Task: estimate the r2SCAN meta-GGA result for orthorhombic perovskite sodium magnesium hydride.
Answer: highest phonon frequency 1491 cm-1, mean phonon frequency 623 cm-1, Debye temperature of the mean phonon frequency 1195 K, widest phonon gap 143 cm-1, zero point energy 115.8 meV/atom and isochoric specific heat at 298 K 1.37 J/(g K)

Task: estimate the r2SCAN meta-GGA result for Sc₃S (Cmcm).
Answer: highest phonon frequency 306 cm-1, mean phonon frequency 200 cm-1, Debye temperature of the mean phonon frequency 383 K, widest phonon gap 6 cm-1, zero point energy 37.1 meV/atom and isochoric specific heat at 298 K 0.551 J/(g K)

Task: estimate the r2SCAN+rVV10 result for VSb2Se4 (C2/m).
Answer: highest phonon frequency 246 cm-1, highest longitudinal phonon frequency at gamma 246 cm-1, mean phonon frequency 133 cm-1, Debye temperature of the mean phonon frequency 256 K, widest phonon gap 8 cm-1 and zero point energy 24.8 meV/atom

Task: estimate the r2SCAN+U result for MnGeB₂O₆ (R-3).
Answer: highest phonon frequency 1400 cm-1, highest longitudinal phonon frequency at gamma 1400 cm-1, mean phonon frequency 555 cm-1, Debye temperature of the mean phonon frequency 1065 K, widest phonon gap 264 cm-1 and zero point energy 103.2 meV/atom